Calculated properties

1. CH3C adsorbed on the W (110) facet: rev-vdW-DF2 d_min(C–W), adsorbate C to surface W 2.09 Å, adsorbate C–C bond length 1.52 Å, length of the C–H bond in the adsorbed state 1.10 Å